r2SCAN meta-GGA gives NbCo5 [Cmmm] an interband ε2 averaged over 800–2500 nm of 47.
r2SCAN meta-GGA predicts that Mo2Fe3Co [P63/mmc] has an interband ε2 averaged over 800–2500 nm of 49.
r2SCAN meta-GGA gives SrRuRh2Ga4 [R-3m] an interband ε2 averaged over 800–2500 nm of 26.
r2SCAN meta-GGA gives ScTi2Nb [P4/mmm] an interband ε2 averaged over 800–2500 nm of 45.
r2SCAN meta-GGA predicts that Pd2Cu2AgAu2 [C2/m] has an interband ε2 averaged over 800–2500 nm of 29.
r2SCAN+rVV10 predicts that Y4SnTe3 [I4/mmm] has an interband ε2 averaged over 800–2500 nm of 5.0.
r2SCAN meta-GGA predicts that Pd4CuTe [Cmcm] has an interband ε2 averaged over 800–2500 nm of 50.
r2SCAN meta-GGA gives TaNbSi2Sb2 [P4mm] an interband ε2 averaged over 800–2500 nm of 14.
r2SCAN+rVV10 predicts that Ba2Sc2Bi2P [I4/mmm] has an interband ε2 averaged over 800–2500 nm of 8.6.
r2SCAN+rVV10 predicts that BaSnSb [P4/nmm] has an interband ε2 averaged over 800–2500 nm of 5.3.
r2SCAN meta-GGA predicts that LaRh2IrGa4 [R-3m] has an interband ε2 averaged over 800–2500 nm of 25.
r2SCAN meta-GGA gives LaRhPdSb2 [P4/nmm] an interband ε2 averaged over 800–2500 nm of 23.